First-principles data

alpha-Al2O3 (space group R-3c), Rh on Al's site, charge 0, atom: Al with 6 O at 1.85 to 2.01 Å, 2.6 Å from the defect by r2SCAN ΔSCF (remark: such values missed their lab check, which had only other elements) => Al 2p core-level shift relative to the perfect crystal 0.18 eV, initial-state component of the aluminum 2p XPS chemical shift, referenced to the defect-free host 0.23 eV, ΔEB(Al 2p) due to final-state effects (vs. the pristine host) -0.05 eV
AlN, Ge at the Al position (GeAl), charge +1, atom: Al with 4 N at 1.87 to 1.92 Å, 3.1 Å from the defect by PBEsol ΔSCF on r2SCAN geometries (remark: such values missed their lab check, which had only other elements) => Al 2p core-level shift relative to the perfect crystal 0.55 eV
Al₂O₃ on SiO₂ (both amorphous), Al atom (bonded to 4 O at 1.76 to 1.91 Å and 1 F at 2.02 Å; bonded to the added F; 2.0 Å into the amorphous Al2O3 from the interface) at an O vacancy with added F (charge +1; 0.3 Å into the amorphous Al2O3 from the interface) in a stack by PBEsol ΔSCF on HSE06 geometries (remark: atoms' shifts narrowly missed their lab check; one small model of the interface; includes a wider rearrangement of the stack; the frozen core made Al's shifts 12% off in test molecules) => Al 2p binding energy shift relative to the average inside the defect-free amorphous Al₂O₃ 0.93 eV, initial-state Al 2p CLS vs. the mean line of the defect-free a-Al₂O₃ interior 0.85 eV, Al 2p CLS, screening part (ref. mean line inside defect-free a-Al₂O₃) 0.08 eV
Al2O3 on cation-terminated In0.5Ga0.5As(001), Al atom (bonded to 4 O at 1.79 to 1.84 Å; 2.2 Å from the defect's centre; 4.6 Å into the amorphous Al2O3 from the interface) at an O vacancy (charge +2; 4.5 Å into the amorphous Al2O3 from the interface) in a stack by PBEsol ΔSCF on HSE06 geometries (remark: atoms' shifts narrowly missed their lab check; one small model of the interface; the alloy is an ordered stand-in; a final state kept from drawing electrons into an empty level; the frozen core made Al's shifts 12% off in test molecules) => Al 2p binding energy shift relative to the average inside the defect-free amorphous Al₂O₃ 1.36 eV, initial-state Al 2p CLS vs. the mean line of the defect-free a-Al₂O₃ interior 1.38 eV, Al 2p CLS, screening part (ref. mean line inside defect-free a-Al₂O₃) -0.02 eV
Al2O3 on As-terminated GaAs(001), Al atom (bonded to 5 O at 1.86 to 1.95 Å; 2.2 Å into the amorphous Al2O3 from the interface) in a stack by PBEsol ΔSCF on HSE06 geometries (remark: atoms' shifts narrowly missed their lab check; one small model of the interface; the frozen core made Al's shifts 12% off in test molecules) => aluminum 2p binding energy minus its average over the interior of the amorphous Al₂O₃ layer -0.38 eV, initial-state shift ΔEB of the Al 2p level relative to its mean in the interior of the amorphous Al₂O₃ 0.19 eV, final-state term of ΔEB(Al 2p) relative to the mean line inside the a-Al₂O₃ -0.57 eV
GaN, Al at the Ga position neighboring a F interstitial (Al_Ga–Fᵢ), charge -1, atom: Al with 1 F at 1.81 Å and 4 N at 1.95 to 1.97 Å, part of the defect by r2SCAN ΔSCF (remark: such values missed their lab check, which had only other elements) => Al 2p BE shift referenced to the aluminum-on-gallium defect with charge 0 -0.25 eV, initial-state component of the Al 2p XPS chemical shift, referenced to aluminum substituting for gallium in the 0 charge state -0.27 eV, final-state contribution to the Al 2p core-level shift relative to Al on the Ga site in charge state 0 0.02 eV
amorphous Al₂O₃ on the (001) surface of SnO, Al atom (bonded to 4 O at 1.71 to 1.93 Å; 2.0 Å into the amorphous Al2O3 from the interface) in a stack by PBEsol ΔSCF on HSE06+D3(BJ) geometries (remark: atoms' shifts narrowly missed their lab check; one small model of the interface; the frozen core made Al's shifts 12% off in test molecules) => aluminum 2p binding energy minus its average over the interior of the amorphous Al₂O₃ layer -0.66 eV, initial-state shift ΔEB of the Al 2p level relative to its mean in the interior of the amorphous Al₂O₃ -0.50 eV, final-state term of ΔEB(Al 2p) relative to the mean line inside the a-Al₂O₃ -0.16 eV
HfO₂ on Al₂O₃ (both amorphous), Al atom (bonded to 3 O at 1.81 to 1.84 Å and 1 Hf at 2.90 Å; 1.6 Å from the defect's centre; 1.2 Å into the amorphous Al2O3 from the interface) at an O vacancy (charge 0; 0.5 Å into the amorphous Al2O3 from the interface) in a stack by HSE06 ΔSCF (remark: atoms' shifts narrowly missed their lab check; one small model of the interface; the frozen core made Al's shifts 12% off in test molecules) => Al 2p core-level shift (CLS) referenced to the same atom in the defect-free cell -1.24 eV
Al₂O₃ on InGaZnO₄ (both amorphous), Al atom (bonded to 1 F at 1.73 Å and 3 O at 1.74 to 1.75 Å; bonded to the added F; 3.7 Å into the amorphous Al2O3 from the interface) at an O vacancy with added F (charge +1; 2.3 Å into the amorphous Al2O3 from the interface) in a stack by HSE06 ΔSCF (remark: atoms' shifts narrowly missed their lab check; one small model of the interface; the frozen core made Al's shifts 12% off in test molecules) => Al 2p binding energy shift relative to the average inside the defect-free amorphous Al₂O₃ 0.28 eV
Al₂O₃ film on the Al₀.₂₅Ga₀.₇₅N(0001) substrate, Al atom (bonded to 4 O at 1.73 to 1.80 Å; 2.5 Å from the defect's centre; 4.2 Å into the amorphous Al2O3 from the interface at the N face (000-1) of Al0.25Ga0.75N) at an O vacancy (charge +2; 3.2 Å into the amorphous Al2O3 from the interface at the N face (000-1) of Al0.25Ga0.75N) in a stack by HSE06 ΔSCF (remark: atoms' shifts narrowly missed their lab check; one small model of the interface; the glass has partly ordered; includes a wider rearrangement of the stack; atoms move off their sites; the frozen core made Al's shifts 12% off in test molecules; includes this model's interface dipole) => shift in the aluminum 2p core-electron binding energy from its mean inside the pristine Al₀.₂₅Ga₀.₇₅N 2.04 eV
amorphous Al2O3 on β-Ga2O3(-201), Al atom (bonded to 6 O at 1.83 to 2.06 Å; 2.2 Å into the amorphous Al2O3 from the interface) in a stack by r2SCAN ΔSCF on HSE06 geometries (remark: atoms' shifts narrowly missed their lab check; one small model of the interface; the glass has partly ordered; the frozen core made Al's shifts 12% off in test molecules) => aluminum 2p binding energy minus its average over the interior of the amorphous Al₂O₃ layer -0.23 eV
pseudomorphic Al0.25Ga0.75N on GaN(0001), Al atom (bonded to 3 N at 1.85 Å; 2.1 Å from the defect's centre; 1.2 Å into the Al0.25Ga0.75N from the interface at the N face (000-1) of GaN) at an N vacancy (charge +1; 0.9 Å into the GaN from the interface at the N face (000-1) of GaN) in a stack by r2SCAN ΔSCF on HSE06 geometries (remark: atoms' shifts narrowly missed their lab check; one small model of the interface; the alloy is an ordered stand-in; the frozen core made Al's shifts 12% off in test molecules) => Al 2p core-level shift (CLS) referenced to the same atom in the defect-free cell 0.78 eV
amorphous Al2O3 on monolayer WSe2, Al atom (bonded to 4 O at 1.69 to 1.78 Å; 6.1 Å into the amorphous Al2O3 from the interface) in a stack by PBEsol ΔSCF on HSE06+D3(BJ) geometries (remark: atoms' shifts narrowly missed their lab check; one small model of the interface; the frozen core made Al's shifts 12% off in test molecules) => aluminum 2p binding energy minus its average over the interior of the amorphous Al₂O₃ layer -0.17 eV, initial-state shift ΔEB of the Al 2p level relative to its mean in the interior of the amorphous Al₂O₃ -0.29 eV, final-state term of ΔEB(Al 2p) relative to the mean line inside the a-Al₂O₃ 0.12 eV
amorphous ZrO2 on amorphous Al2O3, Al atom (bonded to 3 O at 1.84 to 1.86 Å and 1 Zr at 3.18 Å; 1.6 Å from the defect's centre; 0.2 Å into the amorphous ZrO2 from the interface) at an O vacancy (charge 0; 1.7 Å into the amorphous ZrO2 from the interface) in a stack by r2SCAN ΔSCF on HSE06 geometries (remark: atoms' shifts narrowly missed their lab check; one small model of the interface; the frozen core made Al's shifts 12% off in test molecules; includes this model's interface dipole) => Al 2p binding energy shift relative to the average inside the defect-free amorphous Al₂O₃ -0.75 eV
Al₂O₃ on InGaZn₄O₇ (both amorphous), Al atom (bonded to 4 O at 1.74 to 1.96 Å; 1.7 Å from the defect's centre; 3.4 Å into the amorphous Al2O3 from the interface) at an O vacancy (charge 0; 5.1 Å into the amorphous Al2O3 from the interface) in a stack by r2SCAN ΔSCF on HSE06 geometries (remark: atoms' shifts narrowly missed their lab check; one small model of the interface; the frozen core made Al's shifts 12% off in test molecules) => Al 2p binding energy shift relative to the average inside the defect-free amorphous Al₂O₃ -1.05 eV
ZnGaInO₄ (space group P2/m, No. 10), Al at the Zn position neighboring an O self-interstitial (Al_Zn–Oᵢ), Ga and Zn ordered in rows, charge -1, on the O site with 2 Ga at 1.89 to 1.90 Å and 2 Zn at 1.99 to 2.34 Å, atom: Al with 6 O at 1.76 to 2.27 Å, part of the defect by r2SCAN ΔSCF (remark: such values missed their lab check, which had only other elements) => Al 2p BE shift referenced to the aluminum-on-gallium defect with charge 0 -1.18 eV, initial-state component of the Al 2p XPS chemical shift, referenced to aluminum substituting for gallium in the 0 charge state -1.19 eV, final-state contribution to the Al 2p core-level shift relative to Al on the Ga site in charge state 0 0.01 eV